Computed values

## Zr2SnMo3Se12 [P312, No. 149]
rev-vdW-DF2 results
average DOS within approximately ±0.4 eV of the Fermi level: 0.629 states/eV per atom
electron spin polarization in an energy window around EF: 3.83 %
maximum site-projected spin moment: 0.395 μB

## 1T-HfTe2, gadolinium incorporated on the hafnium sublattice, 1 of 9 replaced
rVV10 results
average DOS within approximately ±0.4 eV of the Fermi level: 0.234 states/eV per atom
electron spin polarization in an energy window around EF: 0.51 %
net spin magnetic moment per cell: 6.928 μB
maximum site-projected spin moment: 6.929 μB

## Ti2O3 [Immm, No. 71], nitrogen incorporated on the oxygen sublattice (site 1 of 2), 1 of 27 replaced
GFN1-xTB (tight binding) results
average DOS within approximately ±0.4 eV of the Fermi level: 1.325 states/eV per atom

## Ba2CaPt7Al2 [R-3m, No. 166], neutral aluminum vacancy, simulation box of 48 atoms
PBEsol results
remark: doubtful: it relaxed to a cell whose proportions differ from the given one's by over 8%
average DOS within approximately ±0.4 eV of the Fermi level: 0.406 states/eV per atom

## V7Ni [Im-3m], Co substituting for Ni, 1 in 4
r2SCAN results
average DOS within approximately ±0.4 eV of the Fermi level: 1.297 states/eV per atom

## Y2Ir3Ga [R-3m], Ge substituting for Ga, 1 in 4
HSE06 results
average DOS within approximately ±0.4 eV of the Fermi level: 0.437 states/eV per atom

## TaIrCo4 [F-43m, No. 216], neutral tantalum vacancy, simulation box of 24 atoms
HSE06 results
remark: doubtful: the run may have ended in a false, metastable or unconverged electronic or spin state
average DOS within approximately ±0.4 eV of the Fermi level: 0.430 states/eV per atom
electron spin polarization in an energy window around EF: -32.41 %
net spin magnetic moment per cell: 33.92 μB

## WRu2Ni [P4/mmm, No. 123]
BEEF-vdW results
average DOS within approximately ±0.4 eV of the Fermi level: 0.735 states/eV per atom

## SrPdP [P213, No. 198]
HSE06 results
average DOS within approximately ±0.4 eV of the Fermi level: 0.304 states/eV per atom

## Y3N2 [R-3m, No. 166]
r2SCAN+SOC results
average DOS within approximately ±0.4 eV of the Fermi level: 0.579 states/eV per atom

## PtSbTe [P213]
HSEsol results
average DOS within approximately ±0.4 eV of the Fermi level: 0.382 states/eV per atom

## HfWRuC [P-6m2, No. 187]
MGGAC results
average DOS within approximately ±0.4 eV of the Fermi level: 0.505 states/eV per atom

## HfTiS2Se2 [P2/m]
r2SCAN+D3(BJ) results
average DOS within approximately ±0.4 eV of the Fermi level: 0.124 states/eV per atom

## CuAl2Se4 [I-42m], As substituting for Se, 1 in 20
N12 results
average DOS within approximately ±0.4 eV of the Fermi level: 0.452 states/eV per atom

## BaYB12 [P4/mmm], neutral B vacancy (site 1 of 3), 28-atom cell
r2SCAN results
average DOS within approximately ±0.4 eV of the Fermi level: 0.174 states/eV per atom

## Ru3Co2Al5 [P2/m]
LDA results
average DOS within approximately ±0.4 eV of the Fermi level: 0.705 states/eV per atom

## Cu4AgPd2In3Sn2 [Cm, No. 8]
HSE06 results
average DOS within approximately ±0.4 eV of the Fermi level: 0.306 states/eV per atom

## Ti3Pd2Al2 [R-3m, No. 166], neutral aluminum vacancy, simulation box of 28 atoms
r2SCAN results
remark: doubtful
average DOS within approximately ±0.4 eV of the Fermi level: 0.715 states/eV per atom
electron spin polarization in an energy window around EF: 15.70 %
net spin magnetic moment per cell: 6.872 μB
maximum site-projected spin moment: 0.816 μB

## Nb2CSSe [P3m1, No. 156], nitrogen incorporated on the carbon sublattice, 1 of 7 replaced
HSE06+D3(BJ) results
average DOS within approximately ±0.4 eV of the Fermi level: 0.233 states/eV per atom

## Cr3MnGa2 [P4mm, No. 99], tin incorporated on the gallium sublattice (next to 6 Cr, 4 Ga and 4 Mn), 1 of 8 replaced
r2SCAN+rVV10 results
average DOS within approximately ±0.4 eV of the Fermi level: 0.733 states/eV per atom

## Zr5TaAsN5 [Cm], close pair
HSE06 results
average DOS within approximately ±0.4 eV of the Fermi level: 0.273 states/eV per atom

## TiN
PBEsol+SOC results
average DOS within approximately ±0.4 eV of the Fermi level: 0.416 states/eV per atom

## YSc2Zn [P4/mmm], Ni substituting for Zn, 1 in 8
r2SCAN results
average DOS within approximately ±0.4 eV of the Fermi level: 1.169 states/eV per atom

## Y3Cu2Pd2Ga4 [Cm]
r2SCAN results
average DOS within approximately ±0.4 eV of the Fermi level: 0.558 states/eV per atom
mixing energy relative to Y3Pd4Ga4 and Y3Cu4Ga4 in the Immm structure: 0.589 meV/atom

## CaAgCu2Ni2 [Imm2, No. 44]
vdW-DF2 results
average DOS within approximately ±0.4 eV of the Fermi level: 0.882 states/eV per atom

## CaF2-type NiSi2
SCAN results
average DOS within approximately ±0.4 eV of the Fermi level: 0.267 states/eV per atom

## Ge4C [R-3m], Al substituting for Ge (site 3 of 4), 1 in 24
HISS results
average DOS within approximately ±0.4 eV of the Fermi level: 0.073 states/eV per atom

## AuNbS3 [Cmcm, No. 63], neutral hydrogen at an interstitial site, simulation box of 30 atoms
TPSS results
average DOS within approximately ±0.4 eV of the Fermi level: 0.178 states/eV per atom

## PtPd3Sb [C2/m, No. 12]
BEEF-vdW results
average DOS within approximately ±0.4 eV of the Fermi level: 0.604 states/eV per atom

## CaRhAl5 [P4/mmm, No. 123], lead incorporated on the aluminum sublattice (12-fold site), 1 of 20 replaced
HSE06 results
average DOS within approximately ±0.4 eV of the Fermi level: 0.270 states/eV per atom

## SrFeCr2O8 [P-3, No. 147], nitrogen incorporated on the oxygen sublattice (1-fold site), 1 of 24 replaced
PBEsol results
average DOS within approximately ±0.4 eV of the Fermi level: 0.224 states/eV per atom
electron spin polarization in an energy window around EF: -97.90 %
net spin magnetic moment per cell: 13 μB
maximum site-projected spin moment: 3.473 μB

## Zr3Pd3Zn2Al [Amm2]
PBEsol results
remark: doubtful: it relaxed to a cell whose proportions differ from the given one's by over 8%
average DOS within approximately ±0.4 eV of the Fermi level: 0.669 states/eV per atom